BiLa₂Te (#141), (100) surface plane; r²SCAN+rVV10; work function 3.0 eV
CrB-type scandium monosilicide (#63), (111) surface plane; r²SCAN+rVV10; work function 4.2 eV
AuSnTi₆ (#200), (321) surface plane; r²SCAN; work function 3.7 eV
Si₄Zr₅ (#62), (021) surface plane; r²SCAN; work function 3.8 eV
RhB (P63/mmc), (11-23) surface; r²SCAN; work function 5.0 eV
In₃La (#221), (111) surface plane; r²SCAN; work function 3.6 eV
Bi₈Ni₃Y₄ (#111), (100) surface plane, ISPIN = 1; r²SCAN+rVV10; work function 4.2 eV
NaAl12 (I4/mmm), (001) surface; r²SCAN; work function 4.0 eV
NbPt₂ (#71), (015) surface plane; r²SCAN; work function 4.9 eV
BiPdS (#198), (201) surface plane; RPBE; work function 4.5 eV
Al₃C₄Y₅ (#127), (110) surface plane; r²SCAN; work function 3.6 eV
B₂Ni₅ (#15), (111̄) surface plane, ISPIN = 1; RPBE; work function 4.7 eV
Te₄Ti (#124), (110) surface plane; r²SCAN; work function 4.5 eV
As₄Ca₃Pd₄ (#47), (112) surface plane; r²SCAN; work function 4.0 eV
Sc5O2 (C2/c), (112) surface; r²SCAN; work function 3.3 eV
Hf2Se (P63/mmc), (0001) surface; r²SCAN+rVV10; work function 5.0 eV
BiTi₂Zr (#63), (010) surface plane; r²SCAN; work function 3.1 eV
Ca₈Y (#139), (301) surface plane; r²SCAN; work function 3.0 eV
AlCu₄ (#198), (201) surface plane; r²SCAN; work function 4.5 eV
D019 Fe3Ge (P63/mmc), (21-30) surface; r²SCAN; work function 4.3 eV
CoGa2Al6 (P-62m), (10-10) surface, no spin; r²SCAN; work function 4.3 eV
CsCl-type MoTa, (210) surface plane; r²SCAN+rVV10; work function 4.2 eV
titanium tritelluride (TiTe₃) (#11), (100) surface plane; r²SCAN+rVV10; work function 4.6 eV
Mn5Si3-type Si₃Zr₅ (#193), (0001) surface plane; r²SCAN; work function 3.2 eV
CHf₂N (#166), (101̄4) surface plane; r²SCAN+rVV10; work function 2.8 eV
Sc₅Sn (#63), (130) surface plane; r²SCAN; work function 3.5 eV
Y3IrO6 (R-3), (0001) surface; r²SCAN; work function 4.7 eV
Al₅Cu (#123), (103) surface plane; r²SCAN+rVV10; work function 4.2 eV
C16 Zr2Ni (I4/mcm), (111) surface, no spin; r²SCAN+rVV10; work function 3.7 eV
Pt2NiGe (Fmmm), (111) surface, no spin; r²SCAN; work function 5.1 eV
CuSbTe (#12), (201̄) surface plane; r²SCAN+rVV10; work function 4.9 eV
MnSb₃ (#204), (100) surface plane; r²SCAN; work function 4.8 eV